Computed values

| Crystal | Space group | Case | Theory | Remark | Result |
|---|---|---|---|---|---|
| Al4ScTi2 | I4/mmm, No. 139 | neutral Ti on the Sc site, 28-atom cell | vdW-DF2 | - | density of electronic states g(E) within roughly 0.4 eV on either side of the Fermi level 0.933 states/eV per atom |
| Mn5Si3-type pentatitanium trisilicide | - | C-on-Si substitution, 1 in 12 | r2SCAN+rVV10 | - | density of electronic states g(E) within roughly 0.4 eV on either side of the Fermi level 0.643 states/eV per atom |
| MgRhRuZr | F-43m, No. 216 | - | r2SCAN | - | density of electronic states g(E) within roughly 0.4 eV on either side of the Fermi level 0.532 states/eV per atom |
| Au15Pt | P-6m2, No. 187 | neutral N interstitial, 32-atom cell | r2SCAN | - | density of electronic states g(E) within roughly 0.4 eV on either side of the Fermi level 0.339 states/eV per atom |
| A15 niobium-germanium | - | As-on-Nb substitution, 1 in 24 | HSE06 | - | density of electronic states g(E) within roughly 0.4 eV on either side of the Fermi level 0.631 states/eV per atom |
| Hf2S3Se3Ta | P3m1, No. 156 | neutral S on the Hf site (site 1 of 2), 36-atom cell | HSE06+D3(BJ) | - | density of electronic states g(E) within roughly 0.4 eV on either side of the Fermi level 0.195 states/eV per atom |
| AuNi2Zr2 | P4/mbm, No. 127 | - | r2SCAN+SOC | - | density of electronic states g(E) within roughly 0.4 eV on either side of the Fermi level 0.657 states/eV per atom |
| Yb5Cu2Cd | Fmmm | Ta substituting for Yb (3-fold site), 1 in 20 | HSE06 | doubtful | density of electronic states g(E) within roughly 0.4 eV on either side of the Fermi level 0.573 states/eV per atom |
| Sc6PAs5 | C2/m | Te substituting for As (site 3 of 3), 1 in 20 | HISS | - | density of electronic states g(E) within roughly 0.4 eV on either side of the Fermi level 0.085 states/eV per atom |
| Zr2AuZn | P4/mmm | neutral Au-on-Zn antisite, 32-atom cell | PBEsol | - | density of electronic states g(E) within roughly 0.4 eV on either side of the Fermi level 0.970 states/eV per atom |
| BiInMg2 | P4/mmm, No. 123 | P-on-Bi substitution, 1 in 8 | r2SCAN+SOC | - | density of electronic states g(E) within roughly 0.4 eV on either side of the Fermi level 0.356 states/eV per atom |
| Sb4Zr5 | P63/mcm, No. 193 | - | r2SCAN | - | density of electronic states g(E) within roughly 0.4 eV on either side of the Fermi level 0.563 states/eV per atom |
| Ag2SnBiTe4 | P2/m | neutral Sn vacancy, 32-atom cell | SG4 | - | density of electronic states g(E) within roughly 0.4 eV on either side of the Fermi level 0.454 states/eV per atom |
| WPt6Ag | P4/mmm | - | HSE06 | - | density of electronic states g(E) within roughly 0.4 eV on either side of the Fermi level 0.483 states/eV per atom |
| tungsten digermanide (WGe2) | I4/mmm, No. 139 | Zn-on-Ge substitution, 1 in 18 | r2SCAN+SOC | - | density of electronic states g(E) within roughly 0.4 eV on either side of the Fermi level 0.271 states/eV per atom |
| AuGa2PdSr | Cmme, No. 67 | Cu-on-Pd substitution, 1 in 6 | r2SCAN | - | density of electronic states g(E) within roughly 0.4 eV on either side of the Fermi level 0.443 states/eV per atom |
| Co7Fe5 | P3m1, No. 156 | Ru-on-Fe substitution (site 5 of 5), 20% Ru | r2SCAN | - | density of electronic states g(E) within roughly 0.4 eV on either side of the Fermi level 0.928 states/eV per atom; spin polarization near the Fermi level -58.05 %; total spin magnetic moment of the cell 22.29 μ_B; maximum atom-resolved spin moment 2.736 μ_B |
| CSi5 | P-4m2, No. 115 | Ge-on-C substitution, 1 in 8 | PBEsol | - | density of electronic states g(E) within roughly 0.4 eV on either side of the Fermi level 0.068 states/eV per atom |
| Pt3Ti2Zn2 | R-3m, No. 166 | Al-on-Zn substitution, 1 in 8 | HSE06 | - | density of electronic states g(E) within roughly 0.4 eV on either side of the Fermi level 0.394 states/eV per atom |
| As2BiPd7 | Fmmm, No. 69 | neutral vacant Pd site (12-fold site), 30-atom cell | r2SCAN | - | density of electronic states g(E) within roughly 0.4 eV on either side of the Fermi level 0.488 states/eV per atom |
| Ca2CuO3 | Immm | Ge substituting for Cu, 1 in 5 | r2SCAN+D3(BJ) | - | density of electronic states g(E) within roughly 0.4 eV on either side of the Fermi level 0.168 states/eV per atom |
| TaV2W3 | P4/mmm | Nb substituting for W (next to 8 V and 6 W), 1 in 12 | PBEsol | - | density of electronic states g(E) within roughly 0.4 eV on either side of the Fermi level 0.869 states/eV per atom |
| Ba3GaZn3 | P-1, No. 2 | - | v2-sregTM | - | density of electronic states g(E) within roughly 0.4 eV on either side of the Fermi level 0.849 states/eV per atom |
| WMoNi2 | P4/mmm | - | HSE12s | - | density of electronic states g(E) within roughly 0.4 eV on either side of the Fermi level 0.655 states/eV per atom |